Computed values

Ni3In (space group P63/mmc), Ag substituting for Ni, 8.33% Ag
functional: LDA
DOS within ~0.4 eV of E_F: 1.253 states/eV per atom
maximum site-projected spin moment: 0.001 μB